Computed values

With r²SCAN+rVV10, we obtain for initially bare CoSi2(111), ending in a Si-Co-Si trilayer, after adsorbing 0.9 H per nm² (1.10 nm² cell) (remark: from a provisional projection) a mean H-Co ICOHP (added H bonded to 1 Co and 1 Si) of -1.66 eV, a mean H-Co bond order ICOBI (added H bonded to 1 Co and 1 Si) of 0.24, a mean H-Si ICOHP (added H bonded to 1 Co and 1 Si) of -3.68 eV and a mean H-Si bond order ICOBI (added H bonded to 1 Co and 1 Si) of 0.48.